Computed values

formula & space group & case & method & density of states at the Fermi level [states/(eV atom)] \\
\hline
CoSi2 & Fm-3m & randomly placed P atoms on Si sites, 5.8 per 100 lattice sites, or 9% of the Si sites & DFT (PBEsol) & 0.29 \\